DFT results

| crystal | symmetry | system | method | volume [Å³ per atom] |
|---|---|---|---|---|
| GaAl3As4 | R3m | -2% biaxial strain in the (0001) plane | PBEsol | 22.2 |